TiGe₂ (titanium digermanide) [I4/mmm], constrained to the WGe₂ lattice
functional: GGA-PBEsol
electronic density of states near the Fermi level (within about 0.2 eV): 0.868 states/eV per atom
average Fermi velocity: 4.378 10⁵ m/s

SrO₂ (strontium peroxide) [P4₂/mnm]
functional: AFQMC
atomisation energy per atom: 4.412 eV/atom

CuAg₃ [Pm3̄m], constrained to the PdAg₃ lattice
functional: GGA-PBEsol
electronic density of states near the Fermi level (within about 0.2 eV): 0.273 states/eV per atom
direction-averaged ωp: 8.337 eV
direction-averaged resistivity scaling figure of merit (ρ0λ): 8.845 10⁻¹⁶ Ω m²

CdZn₅S₄Se₂ [P3m1]
functional: PET-OMat-S (machine-learned potential)
G_Hill: 27.53 GPa
Young's modulus E in the Hill approximation: 71.73 GPa
elastic stiffness c11: 98.49 GPa
elastic stiffness c12: 45.00 GPa
elastic stiffness c13: 35.40 GPa
elastic stiffness c33: 117.2 GPa

PbSnSSe [R3m]
functional: TASK
theoretical minimum vertical band gap: 0.661 eV

RbGaH4 [F-43m], +1% biaxial strain in the (111) plane
functional: PBE0
theoretical minimum vertical band gap: 6.823 eV

Cs2HfCl4Br2 [I4/mmm]
functional: LDA (VWN)
theoretical band gap Eg: 3.5 eV

ZrHf₂B₆ [P6/mmm]
functional: mBEEF
electronic density of states near the Fermi level (within about 0.2 eV): 0.083 states/eV per atom

Nb₇Au [P4/mmm], P = 16 GPa
functional: r²SCAN
unit-cell parameter a: 6.351 angstrom
unit-cell parameter c: 3.292 angstrom
density ρ: 10.60 g/cm³
average nearest-neighbour interatomic distance: 2.765 angstrom
shortest bond length from Au to its first coordination sphere: 2.823 angstrom
maximum distance from Au to its first-shell neighbors: 3.292 angstrom

CdAs₂ (cadmium diarsenide) [I4₁22], (110) in-plane biaxial strain of -1.5%
functional: r²SCAN
E_strain: 3.942 meV/atom
average of the two in-plane principal stresses (tension taken as positive): -1.707 GPa

CaS₃ (calcium trisulfide) [Aea2], constrained to the SrS₃ lattice
functional: PBEsol+D3(BJ)
theoretical band gap Eg: 0.7 eV

Ni₃AgN [Pm3̄m], (001) in-plane biaxial strain of -3%
functional: TM
mean atomic volume: 10 Å³/atom

Hf4CN3 [Pmmm]
functional: r²SCAN
EPC constant λ: 0.654
conduction-electron mean free path at room temperature: 6.394 nm

Zn₅NiV₄O₁₆ [C2/m]
functional: r²SCAN
enthalpy of formation: -2.1 eV/atom

CaZr₂SeO₈ [Cmmm]
functional: GGA-PBEsol
harmonic mean of the directional hole effective masses: 2.550 mₑ
G_Hill: 86.02 GPa
Young's modulus E in the Hill approximation: 222.9 GPa
νH: 0.295
vL (polycrystal): 7.747 km s⁻¹

Ga₂AlP₂Sb [Cm], constrained to the Ga₂AlP₂As lattice
functional: evGW@r²SCAN
theoretical band gap Eg: 1.5 eV